Simulation summary

At the HSE06 level, LiNiNp2S5 in No. 36 shows a theoretical band gap in one spin channel of 1.29 eV.

At the r²SCAN level, HfTi2Sn in No. 63 shows a formation energy from the elements of -0.32 eV per atom.

At the r²SCAN level, RhTi2Se4 in C2/m shows an elastic modulus c11 of 153 GPa, an elastic modulus c12 of 60.9 GPa, an elastic modulus c13 of 58.4 GPa, an elastic modulus c22 of 158 GPa, an elastic modulus c23 of 64.3 GPa and an elastic modulus c33 of 149 GPa.

According to r²SCAN+U, Na3WF8 in C2/c has a mean combined spin moment of each W atom and the polarization it induces of 1 μB.

At the r²SCAN level, Ti3Zn2N in No. 213 shows a bulk modulus B_0 of 155 GPa.

At the r²SCAN level, LiHfSnS4 in No. 74 shows a PDOS(E_F) of hafnium 5d orbitals per eV per atom of Hf of 0.49, a PDOS(E_F) of tin 5s orbitals per eV per atom of Sn of 0.52, a PDOS(E_F) of tin 5p orbitals per eV per atom of Sn of 0.029 and a PDOS(E_F) of sulfur 3p orbitals per eV per atom of S of 0.16.

At the r²SCAN level, Ni5InGa2 in I4/mmm shows a V_zz(In) of 1.38 ×10²¹ V/m², an asymmetry parameter of the electric field gradient at In of 0.00, a size of the In NMR quadrupolar coupling C_Q of 25.8 MHz, a position of the highest-frequency peak in the indium NQR spectrum of 4.30 MHz, a V_zz(Ga) of -2.35 ×10²¹ V/m² and an asymmetry parameter of the electric field gradient at Ga of 0.00.

According to HSE06, K2Cu(SO4)2·6H2O in P21/c has a theoretical E_gap of 4.52 eV.

According to r²SCAN+rVV10, Cs2KTlBi2 in Ibam has a V_zz(Cs) of -6.54 ×10²¹ V/m², an asymmetry parameter of the electric field gradient at Cs of 0.22, a size of the Cs NMR quadrupolar coupling C_Q of 0.543 MHz, a position of the highest-frequency peak in the cesium NQR spectrum of 0.116 MHz, a V_zz(K) of 1.81 ×10²¹ V/m² and an asymmetry parameter of the electric field gradient at K of 0.42.

At the r²SCAN level, La3MnGaSe7 in No. 173 shows a mean combined spin moment of each Mn atom and the polarization it induces of 4.93 μB.

According to r²SCAN+U, BaMnFeF7 in P21/c has an electron DOS effective mass of 35 mₑ, a N_C (300 K) of 5.1e+21 per cm³, an energy difference from the first conduction band to the next with the same spin of 0.00 eV, a spin splitting between the conduction band edges of 3.12 eV, an effective hole mass of 30 mₑ and a density-of-states mass m_d* for holes of 12 mₑ.

According to r²SCAN, CaHfGe2O7 in No. 5 has an electron DOS effective mass of 0.46 mₑ, a N_C (300 K) of 7.9e+18 per cm³, an energy distance from the lowest conduction band to the next of 1.41 eV, an effective hole mass of 3.1 mₑ, a density-of-states mass m_d* for holes of 4.3 mₑ and an effective density of states in the valence band at 300 K of 2.2e+20 per cm³.

According to r²SCAN, Zr5Zn2Sb in No. 140 has a V_zz(Zn) of 1.88 ×10²¹ V/m², an asymmetry parameter of the electric field gradient at Zn of 0.92, a size of the Zn NMR quadrupolar coupling C_Q of 5.55 MHz, a position of the highest-frequency peak in the zinc NQR spectrum of 1.49 MHz, a V_zz(Sb) of 4.82 ×10²¹ V/m² and an asymmetry parameter of the electric field gradient at Sb of 0.00.

At the HSE06 level, C14H12Br4 in No. 2 shows a theoretical min. direct gap of 3.45 eV and a theoretical band-gap energy (incl. SOC) of 3.15 eV.

According to r²SCAN, SrScGa2 in No. 123 has a formation energy from the elements of -0.52 eV per atom.

At the r²SCAN level, NaRuIrP2 in No. 119 shows an electronic density of states N(E_F) with SO coupling of 0.25 per eV per atom and a binding energy per atom relative to free atoms (SOC included) of 4.75 eV per atom.